Simulation summary

crystal; space group; method; Fermi-level density of states [per eV per atom]
Zr9Mo4Co; P63/mmc; DFT (r2SCAN); 0.91
Sn3Pd12Nb; No. 123; DFT (r2SCAN); 0.19
SrKB12; No. 225; DFT (r2SCAN); 0.11
MnLa2Ge4; No. 38; DFT (r2SCAN); 0.37
Sc4Ir2Cu3; P-3m1; DFT (r2SCAN); 0.50
Bi4AuMg10; No. 87; r2SCAN+rVV10; 0.30
Mn3Fe2; R-3m; DFT (r2SCAN); 0.74
Y2AuIn; Amm2; DFT (r2SCAN); 0.63
Al2Eu2SrGe4; No. 12; DFT (r2SCAN); 0.15
HfNbSn; I4mm; DFT (r2SCAN); 0.51
Ga9Ir3Sc2; No. 63; DFT (r2SCAN); 0.27
RhScAs; No. 62; DFT (r2SCAN); 0.73
Bi4Zr7; No. 12; DFT (r2SCAN); 0.56
Pt12MnCr3; No. 123; DFT (r2SCAN); 1.06
Al4Ga3InSr2; No. 115; DFT (r2SCAN); 0.23
Cm4NiRh3; No. 25; DFT (r2SCAN); 0.43
CrN; F-43m; DFT (r2SCAN); 0.31
Sr4P; No. 221; r2SCAN+rVV10; 0.61
InCuRh2Sc4; No. 166; DFT (r2SCAN); 0.55
Pd5LaSb2; No. 71; DFT (r2SCAN); 0.58
Ca2LaZn4; Immm; DFT (r2SCAN); 0.74
Ru2NiV3; No. 65; DFT (r2SCAN); 0.73
Pt2Mg2Sr; No. 139; DFT (r2SCAN); 0.36
ScTeSe; Cmcm; r2SCAN+rVV10; 0.20
SnCrSeF2; No. 123; DFT (r2SCAN); 0.18
BaCaAg3; Cmcm; DFT (r2SCAN); 0.48
NiCoZr4P2; No. 6; DFT (r2SCAN); 0.59
Rh7Er4Sb6; No. 229; DFT (r2SCAN); 0.46
GaLaGe2; No. 123; DFT (r2SCAN); 0.39
Ga4Pd3NiLa2; No. 115; DFT (r2SCAN); 0.63
AuMn2N; No. 11; DFT (r2SCAN); 0.34
Sn2IrY2; No. 12; DFT (r2SCAN); 0.44